Simulation summary

## Rb2Al2As2O (C2/m)
MACE-MPA-0 (machine-learned potential) results
lowest ω_opt(Γ) (< 0 if imaginary): 56.35 cm^-1

## Co4Pt3Ni3 (P3m1)
PET-OMat-S (machine-learned potential) results
lowest ω_opt(Γ) (< 0 if imaginary): 28.17 cm^-1

## Ti6MoCu (Pmmm)
MACE-MPA-0 (machine-learned potential) results
lowest ω_opt(Γ) (< 0 if imaginary): 104.2 cm^-1

## VCrGaC (P-3m1)
PBEsol results
lowest ω_opt(Γ) (< 0 if imaginary): 100.7 cm^-1

## Au4Cu3In (I4/mmm)
PET-OMAD-S (machine-learned potential) results
lowest ω_opt(Γ) (< 0 if imaginary): 61.78 cm^-1

## Sr3PtAl2InSb2 (Amm2)
PET-OMAD-S (machine-learned potential) results
lowest ω_opt(Γ) (< 0 if imaginary): 54.43 cm^-1

## SrPdSb2O6 (R3)
vdW-DF2 results
lowest ω_opt(Γ) (< 0 if imaginary): 86.65 cm^-1

## Ti2CoSi2 (P4/mbm)
PBEsol results
lowest ω_opt(Γ) (< 0 if imaginary): 137.3 cm^-1